Simulation summary

Q: What does vdW-DF give for the (001) surface of Ir5Rh4 in I4/mmm (7.6 Å film)?
A: The work function φ is 5.2 eV.

Task: estimate the r²SCAN+SOC result for the (110) surface of Nb5In in P4/mmm (9.6 Å film).
Answer: electronic density of states near the Fermi level (within about 0.2 eV) 1.093 states/eV per atom